Task: estimate the N12 result for the (001) TlPO₃ surface in P2₁/c (18.1 Å slab).
Answer: EA 2.27 eV

Q: What does DFT-PBEsol give for TlHgCsCl₆ in P312 (remark: without LO-TO splitting)?
A: The highest phonon wavenumber at q = 0 (without LO–TO splitting) is 241 1/cm.

Task: estimate the DFT (LDA) result for Ir₄Ru₅ in I4/mmm.
Answer: D(E) averaged from about 0.2 eV below to about 0.2 eV above EF 0.920 states/eV per atom

Task: estimate the r2SCAN+rVV10 result for the (112̄0) NiRhSi₄ surface in R3̄m (3.9 Å slab).
Answer: workfunction 4.68 eV

Task: estimate the hybrid DFT (HSE06) result for Ru_Zn in 2H-ZnSe (1-in-18 replacement) (remark: doubtful: a missing or small moment may come from starting with too little spin, or none).
Answer: total spin moment per cell 2 μ_B and maximum local spin moment 1.420 μ_B

Task: estimate the MACE-MPA-0 (machine-learned potential) result for the (001) ScCeSi surface in I4/mmm (7.8 Å slab).
Answer: surface formation energy 0.67 J/m2

Q: What does hybrid DFT (HSE06) give for the (110) surface of TiNb2Mo in F-43m (9.1 Å film)?
A: The workfunction is 4.56 eV.

Task: estimate the DFT (r2SCAN) result for V_Li⁰ (site 2 of 2) in ZrLi₂Rb₂Te₄ in C2 (calculated in a cell of 36 atoms) (remark: doubtful: the moment doesn't fit the electron count, so bands are partly filled on this k-mesh).
Answer: calculated maximum bandgap in the neighbourhood of the Fermi energy 1.882 eV and calculated energy gap between occupied and unoccupied states 0.000 eV

Q: What does r2SCAN+rVV10 give for a 2D sheet of SiSbTe₃ in R3̄ (number of layers: 1)?
A: The ΔEf is -0.06 eV per atom.

Q: What does DFT (LDA) give for the (100) PdFeP surface in P4/nmm (7.2 Å slab) (remark: doubtful: it includes the strain energy of another functional's geometry)?
A: The surface formation energy is 2.28 J/m2.

Q: What does PBEsol+DMFT give for MoNbSeTe₃ in P3m1?
A: The largest screened d-shell local moment in the paramagnetic phase is 0.291 μ_B and the largest instantaneous d-shell moment m_inst is 1.789 μ_B.

Q: What does DFT (r2SCAN) give for the (100) surface of CaCoPdGe2 in I-4m2 (6.1 Å film) (remark: doubtful: it includes the strain energy of another functional's geometry)?
A: The surface formation energy is 1.31 J/m2.

Q: What does DFT-PBEsol give for Sn₂AlNaO₆ in R3?
A: The bulk modulus is 154 GPa.

Q: What does DFT-PBEsol give for BiHfSc in P4/nmm?
A: The D(E) averaged from about 0.4 eV below to about 0.4 eV above EF is 0.841 states/eV per atom.

Q: What does HSE06+D3(BJ) give for Se_Te (site 2 of 2) in mitrofanovite Pt₃Te₄ (1-in-16 replacement) (remark: doubtful: it includes the strain energy of another functional's geometry)?
A: The substitution energy E_sub is 0.22 eV.

Q: What does hybrid DFT (HSE06) give for the (100) MgCaBa₆ surface in I4/mmm (6.4 Å slab) (remark: doubtful: it includes the strain energy of another functional's geometry)?
A: The surface formation energy is 0.29 J/m2.